Computed values

[r2SCAN with HSE06's shift] non-crystalline 79ZrO2–21TiO2 (mol%) (remark: a learned potential made the glass): calculated optical band gap E_g from the Tauc plot = 4.34 eV, optical constant n at 633 nm = 2.254
[r2SCAN+rVV10] non-crystalline 90ZrO2–10HfO2 (mol%) (remark: a learned potential made the glass): density (d) = 5.982 g/cc, E-modulus = 148 GPa, ⟨CN_cation⟩ = 6.62, average distance between bonded atoms = 2.134 Å, energy of formation = -3.68 eV per atom
[r2SCAN] non-crystalline 31.6La2O3–57.9HfO2–10.5ZrO2 (mol%) (remark: a learned potential made the glass): static dielectric constant = 22.0
[r2SCAN with HSE06's shift] non-crystalline 51.5SnO2–22.7In2O3–25.8ZnO (mol%) (remark: a learned potential made the glass): calculated optical band gap E_g from the Tauc plot = 2.07 eV, optical constant n at 633 nm = 2.104
[r2SCAN+rVV10] non-crystalline 36.1La2O3–63.9TeO2 (mol%) (remark: a learned potential made the glass): density (d) = 5.802 g/cc, E-modulus = 50.9 GPa, ⟨CN_cation⟩ = 5.64, average distance between bonded atoms = 2.343 Å, energy of formation = -2.49 eV per atom
[r2SCAN] amorphous Ni70W30 (remark: a learned potential made the glass): density (d) = 13.13 g/cc, mean coordination number = 12.3, average distance between bonded atoms = 2.574 Å, energy of formation = 0.134 eV per atom
[r2SCAN with HSE06's shift] amorphous Si64Zr17Ca10Al9 oxynitride with 28% N (remark: a learned potential made the glass): calculated optical band gap E_g from the Tauc plot = 4.42 eV, optical constant n at 633 nm = 1.794
[r2SCAN] non-crystalline Hf0.62Mg0.23Zr0.15O1.057N0.475 (remark: a learned potential made the glass): static dielectric constant = 21.4